Computed values

r2SCAN+rVV10 predicts that Hg3Cd8MnTe12 (P1) has a largest local moment of 4.38 μ_B, a volume magnetization μ0M of 0.00 T and a magnetic energy difference ΔE = E_other − EFM (lowest-energy other order) of -2 meV per magnetic atom.
r2SCAN+rVV10 predicts that tin(IV) fluoride (SnF4) (I4/mmm) has a magnetic moment of 0.0 μB/atom.
r2SCAN+rVV10 gives ScPtIn (P-62m) a shear modulus μ of 42 GPa and a modulus of elasticity of 114 GPa.
DFT (r2SCAN) predicts that MgTiPt2 (P4/mmm) has a ΔHf of -1.0 eV atom⁻¹.
r2SCAN+U gives TiV3O9 (Cc) an incompressibility of 41 GPa.
r2SCAN+rVV10 predicts that LiLaAs (P-6m2) has a volume per atom of 22 Å³ per atom.
DFT (r2SCAN) gives the Zn_i defect in Fe5B2 (Cmmm) a change in total magnetic moment of the cell on adding one Zn atom of -0.30 μ_B.
r2SCAN+rVV10 gives the Lu5NiPb3 (10-10) surface (P63/mcm) (spin-restricted) a surface energy of 1.1 J m-2.
DFT (r2SCAN) predicts that the (42-1) surface of Mn5Ga6 (C2/m) has a surface energy of 1.2 J m-2.
DFT (r2SCAN) gives TiVN2 (P4/mmm) a ΔHf of -1.6 eV atom⁻¹.
r2SCAN+rVV10 gives K2Nb3F9 (C2/m) an electron density-of-states effective mass of 25.37 m_0, a hole density-of-states effective mass of 22.06 m_0, a minimum CB to CB+1 separation ΔE_min around the CBM of 0.04 eV, an absolute CBM offset between spin channels of 0.00 eV, a CB to CB+1 separation ΔE at the CBM k-point of 0.08 eV and a smallest energy separation to the next band among states near the valence band maximum of 0.91 eV.
the study of a defect (r2SCAN, against HSE06's band edges) gives the Ge_Se defect in MgZnSeS (P3m1) a defect formation energy for a midgap Fermi level, minimized over the allowed atomic chemical potentials of 2.61 eV.